DFT results

According to r2SCAN, K₂MgSnO₄ [P2/m, No. 10] has a total magnetic moment per atom of 0.0 μ_B/atom.

According to r²SCAN+U, TlNiPO₄ [Pna2₁, No. 33] has a total magnetic moment per atom of 0.0 μ_B/atom.

According to r2SCAN, CdZnNI [Pnma, No. 62] has a total magnetic moment per atom of 0.0 μ_B/atom.

According to r²SCAN+rVV10, Cs₃SbS₃ [Cmc2₁, No. 36] has a total magnetic moment per atom of 0.0 μ_B/atom.

At the HSE06 level, B2C [Cm] shows a total magnetic moment per atom of 0.0 μ_B/atom.

At the PBE level, Rb2NiVCl6 [Fm-3m] shows a total magnetic moment per atom of 0.0 μ_B/atom.

At the r2SCAN level, Rb₂FeCrS₄ [Fddd, No. 70] (remark: the magnetic order is undecided) shows a total magnetic moment per atom of 0.0 μ_B/atom.

At the r2SCAN level, BaCaSi₂O₆ [P4/mmm, No. 123] shows a total magnetic moment per atom of 0.0 μ_B/atom.

At the r²SCAN+rVV10 level, cesium hexafluoroaurate(V) (CsAuF₆) [R3̄, No. 148] shows a total magnetic moment per atom of 0.0 μ_B/atom.

According to r²SCAN+rVV10, ZnBe₂MoN₄ [Pc, No. 7] has a total magnetic moment per atom of 0.0 μ_B/atom.

According to HSE06, Th₂ZrO₆ [Fmm2, No. 42] has a total magnetic moment per atom of 0.0 μ_B/atom.

According to PBE, Ta₆Os₂PdSe [P4/nmm, No. 129] has a total magnetic moment per atom of 0.0 μ_B/atom.

At the r²SCAN+rVV10 level, CsZn₄As₃ [P4/mmm, No. 123] shows a total magnetic moment per atom of 0.0 μ_B/atom.

According to PBE, Pb₂BeF₆ [C2, No. 5] has a total magnetic moment per atom of 0.0 μ_B/atom.

At the PBE0 level, Cs2AsF5 [I4mm] shows a total magnetic moment per atom of 0.0 μ_B/atom.

According to r²SCAN+D4, W₂TeSeS₂ [Pm, No. 6] has a total magnetic moment per atom of 0.0 μ_B/atom.